DFT results

crystal, space group, system, lab value, theory, remark, surface energy [J/m2]
Mg2SSe, P3m1, "(11-20) surface, 10.4 Å film", -, revTPSS, doubtful: it includes the strain energy of another functional's geometry, 0.49
fcc Co, -, "(001) face, film thickness 5.2 Å", "Co (Fm-3m): mean surface energy = 2.282 J/m² (high temperature, near melting point)", LDA, doubtful: it includes the strain energy of another functional's geometry, 3.30
B3 AlAs, -, "(110) face, film thickness 6.1 Å", -, r2SCAN, doubtful: it includes the strain energy of another functional's geometry, 0.92
ordoñezite (ZnSb2O6), -, "(100) face, film thickness 4.7 Å", -, PBEsol, -, 1.12
Cd2PI, P3m1, "(11-20) surface, 6.5 Å film", -, PBEsol, -, 0.28
hexagonal Pt2Si3, No. 194, "(0001) face, film thickness 18.1 Å", -, PBE, -, 1.11
SiGeC2, P4/mmm, "(110) surface, 6.4 Å film", -, PBEsol, doubtful: it includes the strain energy of another functional's geometry, 1.14
hexagonal InBi, No. 194, "(10-10) face, film thickness 3.6 Å", -, PBE+D3(BJ), doubtful: it includes the strain energy of another functional's geometry, 0.55
orthorhombic TiNiSi2, No. 31, "(100) face, film thickness 3.8 Å", -, PBEsol, doubtful: it includes the strain energy of another functional's geometry, 1.75
ScTaGe4, F222, "(110) surface, 8.9 Å film", -, RPBE, doubtful: it includes the strain energy of another functional's geometry, 1.36
orthorhombic Ca3NAs, -, "(001) face, film thickness 6.7 Å", -, MACE-MPA-0 (machine-learned potential), -, 0.75
cubic SnTe2, No. 205, "(001) face, film thickness 11.2 Å", -, LDA, doubtful: it includes the strain energy of another functional's geometry, 0.24